First-principles data

Q: What does r²SCAN give for ScTiGa4 (I-4m2)?
A: The mean atomic volume is 16.5 Å3/atom.

Q: What does r2SCAN+rVV10 with independent particles and HSE06's gap, at long wavelengths give for MgZn3TeS3 (P3m1) (gap: HSE06, wavelength: 589, thickness: 500)?
A: The static refractive index in the independent-particle approximation is 2.36 and the independent-particle birefringence Δn in the long-wavelength limit is 0.012.

Q: What does r²SCAN give for Pr2CuGe6H3 (C2/m) (remark: 4f moments left out)?
A: The magnetic moment is 0.03 μB per atom.

Task: estimate the DD-r2SCANH with spin-orbit coupling result for BaLuAgSe3 (Cmcm).
Answer: bandgap difference (lowest direct − fundamental, DD-r2SCANH) 0.30 eV